{"compound": "Rb2AuCuSe2", "space_group": "C2/m, monoclinic", "system": "with the lattice vectors of Rb2AuCuTe2", "method": "B1WC", "computed smallest direct gap [eV]": 2.417}